SOGGA predicts that the (11-20) surface of Zr2NbCN2 (space group P-3m1) (9.6 Å film) has a density of states within about 0.2 eV of the Fermi level of 0.332 states/eV per atom.
MACE-MPA-0 (machine-learned potential) predicts that a neutral Nb vacancy defect in NbWMo2 (space group Fm-3m, cubic) (32-atom simulation cell, with respect to the elemental phases) has a formation energy of 3.8 eV.
hybrid DFT (HSE06) predicts that Ga at the B position (4-fold site) in KB3H8 (potassium octahydridotriborate) (space group P21/m, monoclinic) (on 1 of 12 sublattice sites) has a lattice constant a of 5.280 Å, a lattice constant b of 8.061 Å, a lattice constant c of 6.162 Å, a mean distance from the doped site to its 2 nearest neighbours of 1.552 Å and a change in volume per atom of 6.204 %.
DFT (r2SCAN) gives Cs3Ag2Cl3Br2 (space group I4/mmm, tetragonal) a hole mass (harmonic mean over directions) of 1.004 m_e.
hybrid DFT (HSE06) predicts that an ordered Mg1.5Zn1.5La(11-20) slab (space group R3m, rhombohedral) (thickness t = 10.0 Å) (remark: doubtful: it includes the strain energy of another functional's geometry) has a surface energy of 0.9 J/m2.
hybrid DFT (HSE06) predicts that a CaNiIn2(001) slab (space group Cmcm, orthorhombic) (thickness t = 7.5 Å) has a theoretical band gap of 0.0 eV.
DFT (r2SCAN) gives a Ba2RuO2Se2(010) slab (space group C2/m, monoclinic) (thickness t = 4.0 Å) a surface energy of 0.6 J/m2.
DFT-PBEsol predicts that neutral antisite Au on the Ag sublattice in Au3Ag3Al2 (space group P-62m, hexagonal) (periodic cell with 24 atoms) has a density of states within about 0.4 eV of the Fermi level of 0.217 states/eV per atom.
PET-MAD-S 1.6 (machine-learned potential) predicts that Pd8SnSb2 (space group C2/m, monoclinic) has a lowest optical phonon at the zone centre (negative if imaginary) of 53.57 cm⁻¹.
SG4 predicts that a Zr4AuAg(110) slab (space group P4/mmm, tetragonal) (thickness t = 6.9 Å) has a work function of 3.6 eV.
hybrid DFT (HSE06) gives a Zr4CrZn3(110) slab (space group P4/mmm, tetragonal) (thickness t = 6.9 Å) a density of states within about 0.2 eV of the Fermi level of 0.494 states/eV per atom and a largest spin moment on one atom of 3.510 μB.
TM predicts that a neutral Cu-on-Al antisite (next to 12 Al) in CuAl7 (space group P1) (32-atom cell) has a density of states within about 0.4 eV of the Fermi level of 0.343 states/eV per atom.
DFT (r2SCAN) predicts that a neutral Zr vacancy defect in Sc2PbZrO6 (space group Pmn21, orthorhombic) (40-atom simulation cell, with respect to the elemental phases) has a formation energy of 11.3 eV.
DFT (LDA) predicts that a HfZrSn2S8(100) slab (space group I-4m2, tetragonal) (thickness t = 8.3 Å) has an ionization energy of 6.0 eV.
DFT (r2SCAN) predicts that a neutral Zn vacancy (site 2 of 4) in Mg3RhZn8 (space group Cm) (36-atom cell, from the pure elements) has a formation energy of 0.7 eV.
hybrid DFT (HSE06) predicts that AgCd2AlTe4 (space group I-42m, tetragonal) has a bulk modulus of 42 GPa.
EAM (force field) gives Co3Ni3Cu (space group R3m) a shear modulus (Hill average) of 72.21 GPa, a Young's modulus (Hill average) of 189.6 GPa, an elastic constant C11 of 293.4 GPa, an elastic constant C12 of 120.3 GPa, an elastic constant C13 of 94.96 GPa and an elastic constant C33 of 310.5 GPa.
hybrid DFT (HSE06) predicts that a neutral Co vacancy defect in FeCo2S4 (space group I41/amd, tetragonal) (28-atom simulation cell, with respect to the elemental phases) (remark: doubtful: it includes the strain energy of another functional's geometry) has a formation energy of 1.1 eV.
optB86b-vdW gives an ultrathin sheet of SnPtO4 (space group C2/m, monoclinic) (1L nanosheet) (remark: doubtful: it includes the strain energy of another functional's geometry) a formation energy of -1.1 eV/atom.
DFT (LDA) gives I substituting for Se (site 1 of 3) in ZrSn4S7Se3 (space group P3m1) (1 in 9) (remark: doubtful) a net spin moment of the cell of 0.000 μB and a largest spin moment on one atom of 0.000 μB.
DFT (r2SCAN) gives a Ta2AlC MAX phase(10-10) slab (space group P63/mmc, hexagonal) (thickness t = 10.6 Å) a work function of 4.2 eV.
mBEEF predicts that the (010) surface of AuAg4Al (space group Cmmm) (12.5 Å film) (remark: doubtful) has a work function of 4.3 eV.
DFT (r2SCAN) gives the (100) surface of Ti2Au3 (space group P4/nmm) (6.7 Å film) a density of states within about 0.2 eV of the Fermi level of 0.641 states/eV per atom, a spin polarisation near the Fermi level of 17.53 % and a largest spin moment on one atom of 1.254 μB.
r2SCAN+D3(BJ) predicts that an ultrathin sheet of ZrSnSe4 (space group P2/c, monoclinic) (1L nanosheet) has an ionization energy of 6.3 eV.